Computed values

At the PBEsol level, the (0 0 1) surface of Fe2Pd5 in C2/c, No. 15 (10.5 Å slab) (remark: doubtful: the result may have an error that comes from the set-up or the analysis) shows a largest local magnetic moment (spin contribution) of 3.279 μ_B. At the HSE03 level, BaCoTaO5 in C2/c shows a largest local magnetic moment (spin contribution) of 3.030 μ_B. According to r²SCAN+rVV10, the (0 1 0) surface of LiFeAl2O6 in C2/m, No. 12 (16.8 Å slab) (remark: not the ground state) has a largest local magnetic moment (spin contribution) of 2.545 μ_B. At the PBEsol level, Cl_{O} (6-fold site) in Ca4O3F2 in C2/m, No. 12 (1 of 9 replaced) shows a largest local magnetic moment (spin contribution) of 0.037 μ_B. At the HSE06 level, N_{O} (site 2 of 2) in LuH2O2Cl in Pnma, No. 62 (12.5% N doping) (remark: doubtful: two programs disagree under PBEsol) shows a largest local magnetic moment (spin contribution) of 0.254 μ_B. According to r²SCAN-L, Ni2VPO7 in Cm, No. 8 has a largest local magnetic moment (spin contribution) of 1.646 μ_B. At the LDA level, RbGeVCl6 in P312, No. 149 shows a largest local magnetic moment (spin contribution) of 1.877 μ_B. According to r²SCAN+SOC, Th3P4-type U3Sb4 has a largest local magnetic moment (spin contribution) of 2.082 μ_B and a largest orbital moment magnitude on any atom of 1.408 μ_B. In experiments on it, the ordered moment is 2.36 μB (Th3P4 type, for U, U5-6 sites, net moment along [001]). At the r²SCANh level, Sc7NiCl12 in R-3 shows a largest local magnetic moment (spin contribution) of 0.648 μ_B. At the WC level, the (11-20) surface of CsMnVCl6 in P312 (6.3 Å film) shows a largest local magnetic moment (spin contribution) of 4.585 μ_B. At the OFR2 level, HfNb2Cr2N5 in R3m, No. 160 shows a largest local magnetic moment (spin contribution) of 2.585 μ_B. At the PBEsol level, Ru_{Ti} in karrooite (MgTi2O5) in Cmcm, No. 63 (1 of 12 replaced) (remark: doubtful: two programs disagree under PBEsol) shows a largest local magnetic moment (spin contribution) of 1.124 μ_B.